First-principles data

According to PBEsol, with HSE06's band energies, SrSnN2 (R-3m) (carriers: electrons) has an acoustic phonons' share of the electrons' resistance, to the nearest 5% of 0.00 % and an electrons' density-of-states mass on HSE06's bands of 0.18 mₑ.